Calculated properties

Zn3SiGe2Cl18, isolated sheet
functional: MACE-MPA-0 (machine-learned potential)
remark: doubtful: the cell and its end members may not have kept one structure
mixing enthalpy ΔH_mix with respect to ZnGeCl6 and ZnSiCl6 in the same 2D structure: -0.542 meV/atom